First-principles data

| crystal | symmetry | method | bulk modulus [GPa] |
|---|---|---|---|
| Sr4GeTeSe4 | I4/m | PET-OMat-S (machine-learned potential) | 41 |